First-principles data

ScInO3 (0001) (space group R-3, No. 148), In termination above 3 O, from the bulk band edges by r2SCAN => ionization energy 6.40 eV
LaCuOTe (0 0 1) (space group P4/nmm, No. 129), half a plane of Cu termination above Te, from the bulk band edges by r2SCAN => ionization energy 4.89 eV
BaAs2 (0 1 1) (space group Pc, No. 7), As termination above As, from the bulk band edges by HSE06 => ionization energy 3.75 eV
alpha-PbO2-type SnO2 (0 2 3), SnO2 termination above SnO2, from the bulk band edges by r2SCAN => ionization energy 7.59 eV [measured: SnO2 (P42/mnm): ionisation energy = 8.6 eV]
BaZnF4 (1 1 0) (space group Cmc21, No. 36), F termination above Zn, from the bulk band edges by r2SCAN => ionization energy 7.52 eV
NaLuP2S6 (0 1 1) (space group P-1, No. 2), S termination above Na, from the bulk band edges by r2SCAN => ionization energy 6.12 eV
C26H20N4O18Tb2 (1 -1 0) (space group P-1, No. 2), H (out of C2H2O) termination above H, O (out of CO), H (out of CH), H (out of HO), O (out of HO), C (out of CH), C (out of CO), O, C2HO (out of C2H2O) and C, from the bulk band edges by HSE06 (remark: 4f levels left out) => ionization energy 7.42 eV
C40 CrSi2 (10-11), half a plane of Si termination above Si, from the bulk band edges by HSE06 => ionization energy 4.64 eV